We ran PBEsol on the (100) facet of LaVO3 in Pnma (8.2 Å film) (remark: not the ground state) and found that its mean distance to the nearest neighbour is 2.024 Å, its distance between the film's outermost nuclei is 7.368 Å and its shortest distance between two atoms is 1.879 Å.
We ran PBEsol on Mn2Fe3Al4 in P-3m1 and found that its lowest optical phonon at the zone centre (negative if imaginary) is 137.6 cm⁻¹.
We ran r2SCAN+rVV10 on substitutional Au on the Pd site (6-fold site) in LuPdAl in P31m (1 in 9) and found that its density of states within about 0.4 eV of the Fermi level is 0.558 states/eV per atom.
When substitutional Au on the Zn site (site 2 of 2) in CdHgZnS3 in Pmm2 (1 in 4) is calculated with DD-RSH-CAM (remark: doubtful: the moment doesn't fit the electron count, so bands are partly filled on this k-mesh), the calculated widest gap near the Fermi level is 0.746 eV, the calculated gap between filled and empty levels is 0.000 eV, the net spin moment of the cell is 0.500 μB and the largest spin moment on one atom is 0.155 μB.
When substitutional Fe on the vanadium site (6-fold site) in Mo2V2STe7 in P3m1 (1 in 6) is calculated with rVV10 (remark: doubtful), the substitution energy is 0.51 eV.
We ran PBEsol on TiCu2F8 in P-3m1 (remark: doubtful) and found that its formation energy is -2.23 eV/atom.
We ran TASK on a two-dimensional (2D) nanosheet of Te2Se in P63mc (2 layers) (remark: doubtful) and found that its ionization energy is 5.83 eV.
We ran r2SCAN+D3(BJ)-ATM on the (100) facet of orthorhombic SrCuO2 (5.4 Å film) and found that its density of states within about 0.2 eV of the Fermi level is 0.332 states/eV per atom.
When La6As2S in C2/m is calculated with SevenNet-l3i5 (machine-learned potential) (remark: doubtful: it relaxed to a cell whose proportions differ from the given one's by over 8%), the bulk modulus is 43 GPa.
When the (001) facet of ScFe4Si2 in P42/mnm (9.3 Å film) is calculated with mTASK, the density of states within about 0.2 eV of the Fermi level is 0.546 states/eV per atom, the spin polarisation near the Fermi level is -21.65 % and the largest spin moment on one atom is 2.914 μB.
When a (110) film of MgAgBi (about 12 Å thick, with Hg for the outermost Ag) is calculated with PBEsol, the work function is 4.23 eV.
When the (0001) facet of Ti6Al2O in P-3m1 (13.9 Å film) is calculated with PBEsol, the work function is 4.50 eV.